Q: What does DLPNO-CCSD(T)/CBS//B3LYP-D4 plus ωB97M-V/SMD solvation give for B–N bond cleavage in B(OH)2-NHSiH3 (a cluster model of SiBN) by F⁻ in aqueous solution (1 M etchant, 3 more waters treated explicitly, associative channel) (remark: this method missed its lab check)?
A: The Gibbs energy of the fourth transition state relative to the separated reactants (B-N breaks, 25 °C) is 71.3 kJ/mol and the Gibbs energy of the product complex relative to the separated reactants (25 °C) is 14.0 kJ/mol.

Q: What does ωB97M-V/C-PCM//B3LYP-D4 give for the Si–Si bond-breaking reaction between HF2⁻ and SiH2(OH)-Si(SiH3)2GeH3, a cluster model for SiGe, in water (1 M etchant, 3 more waters treated explicitly, associative channel) (remark: this method missed its lab check)?
A: The Gibbs energy of the fourth transition state relative to the separated reactants (H transfer, 25 °C) is 31.2 kJ/mol and the Gibbs energy of the product complex relative to the separated reactants (25 °C) is -86.6 kJ/mol.

Task: estimate the LC-ωPBE-D3(BJ)/SMD//B3LYP-D4 result for the cleavage of the Si–N bond of the silicon nitride cluster model Si(NH2)2(OH)-N(SiH3)2 by HF in aqueous solution (1 M etchant, 3 more waters treated explicitly, associative channel) (remark: this method missed its lab check; in ωB97M-V/SMD it lies below a neighboring minimum, so is no barrier from that side).
Answer: Gibbs energy of the fourth transition state relative to the separated reactants (H transfer, 25 °C) -0.7 kJ/mol

Q: What does DLPNO-CCSD(T)/CBS//B3LYP-D4 plus ωB97M-V/SMD solvation give for the cleavage of the Si-N bond in Si(OH)3-NH2 (a Si3N4 model cluster) by aqueous F⁻ (1 M etchant, 2 more waters treated explicitly, associative channel) (remark: this method missed its lab check)?
A: The Gibbs energy of the fourth transition state relative to the separated reactants (Si-N breaks, 25 °C) is 8.7 kJ/mol and the Gibbs energy of the product complex relative to the separated reactants (25 °C) is -22.6 kJ/mol.

Task: estimate the ωB97M-V/SMD//B3LYP-D4 result for the Si-O bond-breaking step in wet etching of low-k OSG (modeled by the Si(CH3)(OH)2-OSi(OH)3 cluster) by HF plus H3O⁺ in water (associative reaction path, 1 M etchant as a preformed complex, 3 added explicit waters) (remark: this method missed its lab check).
Answer: Gibbs energy of the fourth transition state relative to the separated reactants (Si-O breaks, 25 °C) 39.8 kJ/mol and Gibbs energy of the product complex relative to the separated reactants (25 °C) 10.1 kJ/mol

Q: What does r²SCAN-D4/SMD//B3LYP-D4 give for aqueous Si-O scission with HF as the etching species (SiF3-OSi(OH)F2 cluster for SiO2) (1 M etchant, 3 more waters treated explicitly, associative channel) (remark: this method missed its lab check)?
A: The Gibbs energy of the fourth transition state relative to the separated reactants (Si-O breaks and H transfer, 25 °C) is 0.9 kJ/mol and the Gibbs energy of the product complex relative to the separated reactants (25 °C) is -0.5 kJ/mol.

Q: What does ωB97M-V/C-PCM//B3LYP-D4 give for the aqueous cleavage of the Si-N bond of Si(OH)2F-NHSiH3 (a cluster model of silicon nitride) by water (3 further explicit waters, in pure water, associative path) (remark: this method missed its lab check)?
A: The Gibbs energy of the fourth transition state relative to the separated reactants (Si-N breaks, 25 °C) is 12.4 kJ/mol and the Gibbs energy of the product complex relative to the separated reactants (25 °C) is -13.0 kJ/mol.

Q: What does DLPNO-CCSD(T)/CBS//B3LYP-D4 plus ωB97M-V/SMD solvation give for Si-Si bond cleavage in SiH2(OH)-SiF3 (a cluster model of silicon) by HF2⁻ in aqueous solution (1 M etchant, 3 more waters treated explicitly, associative channel) (remark: this method missed its lab check; in ωB97M-V/SMD it lies below a neighboring minimum, so is no barrier from that side)?
A: The Gibbs energy of the fourth transition state relative to the separated reactants (H transfer, 25 °C) is -0.4 kJ/mol.

Q: What does PBE0-D3(BJ)/SMD//B3LYP-D4 give for aqueous-phase rupture of the Ta–O linkage in TaO(OH)2-OTaO(OH)2, a cluster mimicking Ta2O5, by a pair of HF molecules (1 M pre-complexed etchant, +3 explicit H2O, new metal-ligand bond forms first) (remark: this method missed its lab check; includes the metal's uptake of water; the metal may hold too few waters; forms with a further bridge, which can be much lower, were left out)?
A: The Gibbs energy of the fourth transition state relative to the separated reactants (2 H transfers, 25 °C) is -72.9 kJ/mol, the Gibbs energy of the fourth intermediate relative to the separated reactants (with the bond whole and a new group other than water on the metal, 25 °C) is -115.8 kJ/mol, the Gibbs energy of the fifth transition state relative to the separated reactants (2 H transfers, 25 °C) is -72.9 kJ/mol, the Gibbs energy of the fifth intermediate relative to the separated reactants (with the bond whole and a new group other than water on the metal, 25 °C) is -82.2 kJ/mol and the Gibbs energy of the product complex relative to the separated reactants (25 °C) is -109.7 kJ/mol.

Q: What does PBE0-D3(BJ)/SMD//B3LYP-D4 give for the aqueous cleavage of the Si-N bond of Si(NHSiH3)(NH2)2-NH2 (a cluster model of silicon nitride) by HF with H3O⁺ (3 further explicit waters, etchant at 1 mol/L, its parts already together, associative path) (remark: this method missed its lab check)?
A: The Gibbs energy of the fourth transition state relative to the separated reactants (Si-F forms, 25 °C) is -68.8 kJ/mol, the Gibbs energy of the fourth intermediate relative to the separated reactants (adduct, 25 °C) is -153.3 kJ/mol, the Gibbs energy of the fifth transition state relative to the separated reactants (Si-N breaks, 25 °C) is -117.7 kJ/mol and the Gibbs energy of the product complex relative to the separated reactants (25 °C) is -152.8 kJ/mol.

Task: estimate the r²SCAN-D4/SMD//B3LYP-D4 result for the acid attack by aqueous H3O⁺ that hydrolyzes the Si-N bond of the Si oxynitride model cluster Si(OSiH3)2(NH2)-NHSiH3 (1 M etchant, 3 more waters treated explicitly, associative channel) (remark: this method missed its lab check).
Answer: Gibbs energy of the fourth transition state relative to the separated reactants (Si-N breaks, 25 °C) -13.1 kJ/mol and Gibbs energy of the product complex relative to the separated reactants (25 °C) -53.0 kJ/mol

Task: estimate the PBE0-D3(BJ)/SMD//B3LYP-D4 result for cleavage of the Sn–O bond by the oxygen atom of NH2OH in a Sn(OH)3-OSn(OH)3 cluster representing SnO2 in water (3 additional explicit water molecules, 1 M etchant, pathway in which the metal first binds the incoming group) (remark: this method missed its lab check; no saddle was found, so a constrained structure stands in for it; includes the metal's uptake of water; the metal may hold too few waters; forms with a further bridge, which can be much lower, were left out).
Answer: Gibbs energy of the fourth transition state relative to the separated reactants (Sn-O breaks, 25 °C) -39.8 kJ/mol

Task: estimate the LC-ωPBE-D3(BJ)/SMD//B3LYP-D4 result for the aqueous cleavage of the Si-N bond of Si(NH2)2(OH)-NHSiH3 (a cluster model of silicon nitride) by acetic acid (1 M etchant, 3 more waters treated explicitly, associative channel) (remark: this method missed its lab check).
Answer: Gibbs energy of the fourth transition state relative to the separated reactants (Si-O forms, 25 °C) 1.0 kJ/mol, Gibbs energy of the fourth intermediate relative to the separated reactants (adduct, 25 °C) -29.2 kJ/mol, Gibbs energy of the fifth transition state relative to the separated reactants (H transfer, 25 °C) 5.1 kJ/mol, Gibbs energy of the fifth intermediate relative to the separated reactants (adduct, 25 °C) 2.5 kJ/mol, Gibbs energy of the sixth transition state relative to the separated reactants (H transfer, 25 °C) 7.1 kJ/mol and Gibbs energy of the sixth intermediate relative to the separated reactants (adduct, 25 °C) 2.8 kJ/mol

Q: What does LC-ωPBE-D3(BJ)/SMD//B3LYP-D4 give for the aqueous silicon nitride etch step in which water breaks the Si-N bond of the model cluster Si(NHSiH3)2F-NHSiH3 with the help of ethylene diamine (1 M etchant, 3 more waters treated explicitly, associative channel) (remark: this method missed its lab check)?
A: The Gibbs energy of the fourth transition state relative to the separated reactants (Si-N breaks and H transfer, 25 °C) is 14.6 kJ/mol and the Gibbs energy of the product complex relative to the separated reactants (25 °C) is -15.0 kJ/mol.

Q: What does ωB97M-V/SMD//B3LYP-D4 give for the aqueous-phase oxidation of Si(SiH3)2F-SiH3 (a model cluster for silicon) by HO2⁻ at the Si-Si bond (1 M etchant, +3 explicit H2O, multi-step oxidation) (remark: this method missed its lab check)?
A: The Gibbs energy of the fourth transition state relative to the separated reactants (Si-O forms, Si-Si breaks, O-O breaks and H transfer, 25 °C) is -2.8 kJ/mol and the Gibbs energy of the product complex relative to the separated reactants (25 °C) is -541.8 kJ/mol.

Q: What does r²SCAN-D4/SMD//B3LYP-D4 give for the HF/H3O⁺ pathway for Si–O cleavage of the SiO_xN_y model cluster Si(NHSiH3)2(OH)-OSiH3 in water (associative reaction path, 1 M etchant as a preformed complex, 3 added explicit waters) (remark: this method missed its lab check; in ωB97M-V/SMD it lies below a neighboring minimum, so is no barrier from that side)?
A: The Gibbs energy of the fourth transition state relative to the separated reactants (2 H transfers, 25 °C) is -6.8 kJ/mol.

Q: What does PBE0-D3(BJ)/SMD//B3LYP-D4 give for the splitting of GeF3-OSiH3 (model cluster for the oxide of SiGe) at its Ge–O bond by HF together with H3O⁺ in aqueous medium (associative reaction path, 1 M etchant as a preformed complex, 3 added explicit waters) (remark: this method missed its lab check; the vibrations don't confirm a saddle)?
A: The Gibbs energy of the fourth transition state relative to the separated reactants (Ge-O breaks, 25 °C) is 18.3 kJ/mol.

Task: estimate the DLPNO-CCSD(T)/CBS//B3LYP-D4 plus ωB97M-V/SMD solvation result for Si–O bond cleavage in SiF3-OB(OH)2 (a borosilicate glass cluster model) by HF in aqueous solution (1 M etchant, 3 more waters treated explicitly, associative channel) (remark: this method missed its lab check).
Answer: Gibbs energy of the fourth transition state relative to the separated reactants (Si-O breaks, 25 °C) 15.9 kJ/mol and Gibbs energy of the product complex relative to the separated reactants (25 °C) -5.7 kJ/mol

Task: estimate the LC-ωPBE-D3(BJ)/SMD//B3LYP-D4 result for the breaking of the Si-O bond in a cluster model of SiO2, Si(OH)3-OSi(OH)3, by HF with H3O⁺ participation in the aqueous phase (associative reaction path, 1 M etchant as a preformed complex, 3 added explicit waters) (remark: this method missed its lab check; in ωB97M-V/SMD it lies below a neighboring minimum, so is no barrier from that side).
Answer: Gibbs energy of the fourth transition state relative to the separated reactants (Si-O breaks, 25 °C) 41.1 kJ/mol

Q: What does ωB97M-V/SMD//B3LYP-D4 give for the aqueous cleavage of the Si-O bond of SiF3-OSi(NH2)3 (a cluster model of silicon oxynitride) by HF with H3O⁺ (3 further explicit waters, etchant at 1 mol/L, its parts already together, associative path) (remark: this method missed its lab check)?
A: The Gibbs energy of the fourth transition state relative to the separated reactants (Si-O breaks and H transfer, 25 °C) is -32.8 kJ/mol and the Gibbs energy of the product complex relative to the separated reactants (25 °C) is -56.9 kJ/mol.

Task: estimate the ωB97M-V/C-PCM//B3LYP-D4 result for Si–O bond cleavage in SiF3-OSiH3 (a cluster model of SiO2) by OH⁻ in aqueous solution (1 M etchant, 3 more waters treated explicitly, associative channel) (remark: this method missed its lab check).
Answer: Gibbs energy of the fourth transition state relative to the separated reactants (Si-O breaks, 25 °C) -35.8 kJ/mol and Gibbs energy of the product complex relative to the separated reactants (25 °C) -72.3 kJ/mol

Q: What does LC-ωPBE-D3(BJ)/SMD//B3LYP-D4 give for the aqueous cleavage of the Si-Si bond of SiH(NH2)2-SiH3 (a cluster model of silicon-rich nitride) by HF2⁻ (3 further explicit waters, etchant at 1 mol/L, associative path) (remark: this method missed its lab check)?
A: The Gibbs energy of the fourth transition state relative to the separated reactants (H transfer, 25 °C) is 13.2 kJ/mol and the Gibbs energy of the product complex relative to the separated reactants (25 °C) is -122.9 kJ/mol.

Task: estimate the ωB97M-V/C-PCM//B3LYP-D4 result for the aqueous cleavage of the Si-N bond of Si(NH2)F2-NHSiH3 (a cluster model of silicon nitride) by water (helped by H3PO4) (3 further explicit waters, etchant at 1 mol/L, associative path) (remark: this method missed its lab check; in ωB97M-V/SMD it lies below a neighboring minimum, so is no barrier from that side).
Answer: Gibbs energy of the fourth transition state relative to the separated reactants (H transfer, 25 °C) -51.6 kJ/mol and Gibbs energy of the seventh transition state relative to the separated reactants (H transfer, 25 °C) -40.4 kJ/mol

Q: What does LC-ωPBE-D3(BJ)/SMD//B3LYP-D4 give for H2PO4⁻-assisted hydrolysis of the Si–O bond in Si(OSiH3)2F-OSiH3 (SiO2 cluster model) in aqueous solution (1 M etchant, 3 more waters treated explicitly, associative channel) (remark: this method missed its lab check)?
A: The Gibbs energy of the fourth transition state relative to the separated reactants (Si-O breaks, 25 °C) is 53.8 kJ/mol and the Gibbs energy of the product complex relative to the separated reactants (25 °C) is 26.9 kJ/mol.